Computed values

1. Mg5NpN5 in C2/m, no. 12: r2SCAN hole effective mass along a direction 17° from [101] 1.4 m_0, hole effective mass along b 1.5 m_0, hole effective mass along a direction 11° from [10−1] 1.9 m_0
2. AcRuAsH in P4/nmm, no. 129: r2SCAN real part of the relative permittivity at 633 nm 11, ε″(633 nm) 14
3. Mn3Ga2Al2 in C2/m, no. 12: r2SCAN volume scaling exponent of the magnetic moment 0.92, K 98.5 GPa
4. PrCoGa in Pnma, no. 62: r2SCAN 5d orbital population per Pr atom (occupied states) 2.5, occupied Pr 5d band center relative to the Fermi level -2.00 eV, 3d orbital population per Co atom (occupied states) 7.7, occupied Co 3d band center relative to the Fermi level -2.15 eV, 4s orbital population per Ga atom (occupied states) 1.2, occupied Ga 4s band center relative to the Fermi level -6.50 eV
5. Sc3ZnGa3 in C2/m, no. 12: r2SCAN minimum Zn–Ga interatomic distance 2.44 Å, Ga–Ga nearest-neighbor distance 2.50 Å, minimum Sc–Ga interatomic distance 2.82 Å
6. AgMnF4·4H2O in P21/m: r²SCAN+U+rVV10 calculated band gap 0.16 eV
7. Hf2VCo3 in R-3m, no. 166: r2SCAN unscreened Drude plasma energy 3.81 eV, lowest of the three principal unscreened plasma energies 3.59 eV, lowest volume plasmon energy Ep 18.53 eV, absorptance averaged over the solar spectrum in the opaque limit 39 %, visible light transmittance of a 10 nm film 14 %, hyperbolic bandwidth 0.00 eV
8. PtRh5Te8 in F-43m: r2SCAN reflectivity at 450 nm 45 %, reflectivity at 550 nm 50 %, reflectivity at 633 nm 52 %, reflectivity at 650 nm 51 %
9. CrMn2Rh9 in P4/mmm, no. 123: r2SCAN electric field gradient (EFG) Vzz at chromium nuclei -0.41 ×10²¹ V/m², quadrupole asymmetry parameter for chromium 0.00, magnitude of the Cr quadrupole coupling constant 1.50 MHz, maximum chromium nuclear quadrupole resonance (NQR) frequency 0.751 MHz, electric field gradient (EFG) Vzz at manganese nuclei -0.73 ×10²¹ V/m², quadrupole asymmetry parameter for manganese 0.00
10. ScMn2Ni9 in P4/mmm, no. 123: r2SCAN interband contribution to ε2 at 0.5 eV 55, interband contribution to ε2 at 0.75 eV 44, interband contribution to ε2 at 1 eV 41, interband contribution to ε2 at 1.25 eV 33, interband contribution to ε2 at 1.5 eV 21, interband contribution to ε2 at 2 eV 32
11. KAuI6 in P-1: r²SCAN+rVV10 convex hull distance ΔE_hull 10 meV per atom, cohesive energy per atom 2.13 eV atom⁻¹, volumetric mass density 5.10 g cm⁻³, SOC-corrected formation energy -0.444 eV atom⁻¹
12. CaCoB4 in Pbam, no. 55: r2SCAN reflectivity at 450 nm 41 %, reflectivity at 550 nm 46 %, reflectivity at 633 nm 44 %, reflectivity at 650 nm 44 %
13. KAgCd2Br6 in C2/c, no. 15: r²SCAN+rVV10 average QTAIM atomic volume of K 21.0 Å3, average QTAIM atomic volume of Ag 24.3 Å3, average QTAIM atomic volume of Cd 21.3 Å3, average QTAIM atomic volume of Br 39.2 Å3
14. Zr4GaAsN2 in P-6m2, no. 187: r2SCAN interband contribution to ε2 at 3 eV 13, interband contribution to ε2 at 5 eV 6.6
15. Ti3Co4Sn in P4/mmm, no. 123: r2SCAN volume scaling exponent of the magnetic moment 1.75, K 165 GPa
16. TaV4Mo5 in P4/mmm, no. 123: r2SCAN DOS(EF) (with SOC) 0.65 per eV per atom